Simulation summary

Within GGA-PBEsol, a film with its surfaces parallel to the (100) planes of TiRhSi (~12 Å thick, outermost Ti replaced by Nb) is found to have a mean NN distance of 2.424 angstrom, a separation of the outermost nuclei along the surface normal of 11.77 angstrom and a substituent–host NN distance in the slab of 2.472 angstrom.

Within GGA-PBEsol, a film with its surfaces parallel to the (110) planes of MgZrZn2 (~9 Å thick, outermost Mg replaced by In) is found to have a N(E) within ~0.2 eV of EF of 0.667 states/eV per atom.

The (110) facet of Pt3Cu2 (P4/m) (17.2 Å thick film) was studied in r2SCAN+SOC, where its calculated E_gap equals 0.0 eV.

The (100) surface of TaRh2Zn (I4/mmm) (4.1 Å film) was studied in r²SCAN, where its calculated E_gap equals 0.0 eV.

Within AM05, Cu4SnSiSe2Te4 (Cm) is found to have a N(E) within ~0.4 eV of EF of 0.315 states/eV per atom.

A Nb atom occupying a Zr lattice site in Zr2In9 (P-3m1) (on 1 of 6 sublattice sites) was studied in r²SCAN, where its substitution energy E_sub equals 1.5 eV.

CoPt4Ni2Cu (P4mm) was studied in LDA, where its N(E) within ~0.4 eV of EF equals 1.312 states/eV per atom, its spin polarization around the Fermi energy equals -27.69 % and its largest atomic spin magnetic moment equals 1.811 μ_B.

A neutral vacancy on the Ge sublattice (site 3 of 3) in SrNiGe2 (P2/m) (pure-element reservoirs, 32-atom supercell) was studied in GGA-PBEsol, where its ΔEf equals 1.9 eV.

trirutile-type NiTa2O6 was studied in HSEsol, where its calculated E_gap equals 4.2 eV.

A neutral vacancy on the Cu sublattice in Co2CuAl2 (I4/mmm) (periodic cell with 25 atoms) was studied in PBEsol+DMFT, where its maximum dynamically screened moment of a d shell in the paramagnetic state equals 0.587 μ_B and its highest instantaneous on-site magnetic moment of the d electrons equals 1.479 μ_B.

Within r2SCAN+SOC, neutral antisite Ag on the Ti sublattice (site 1 of 2) in Ti3AgS6 (P-31c) (pure-element reservoirs, 40-atom supercell) is found to have a ΔEf of 5.6 eV.

Within r²SCAN, a neutral Sn vacancy in CaYPt4Sn2 (P-6m2) (32-atom cell, from the pure elements) is found to have a ΔEf of 2.6 eV.